Computed values

ordered AlP0.5As0.5 (space group R3m), +3% uniaxial strain along [0001], other dimensions held; DFT-PBE; me*: 0.33 m_e
AlBP2 (space group P3m1), -2% biaxial strain in the (0001) plane; SCAN (remark: doubtful); me*: 0.39 m_e
Na4SnS4 (space group P-421c); DFT (LDA); me*: 0.28 m_e
NaLiB2O4 (space group I-4), -1.2% uniaxial strain along [110]; DFT-PBE; me*: 0.64 m_e
GaB2AsSb2 (space group Imm2); DFT-PBEsol (remark: doubtful: the gap is so narrow that the bands may be inverted); me*: 0.30 m_e
InGaAl2N4 (space group P-4m2); PW91; me*: 0.20 m_e
LaTeCl (space group P4/nmm); SCAN; me*: 0.43 m_e
SrAl2ZrO6 (space group R32); DFT-PBE; me*: 1.92 m_e
TiSnSi2O8 (space group C2); rSCAN (remark: doubtful: the cells may differ in a second way, such as a distortion that only some of them made, so their differences needn't come from the stated change); me*: 0.99 m_e
Hf2ZrS3Se3, sheet; DFT-PBEsol (remark: doubtful); me*: 0.35 m_e
ScGe2SbTe5 (space group P3m1), -1% uniaxial strain along [11-20]; PBE+D2 (remark: doubtful); me*: 0.17 m_e
CuAlW2O8 (space group C2/c); DFT-PBE; me*: 1.50 m_e